First-principles data

Formula, Space group, Method, Computed band gap [eV]
CsO2Cl, "Cmcm, No. 63", DFT-PBEsol, 2.23